Calculated properties

Q: What does PBEsol, with HSE06's band energies give for Ba2P7Br [P2_1/m]?
A: The ambipolar mobility is 14.4 cm²/Vs.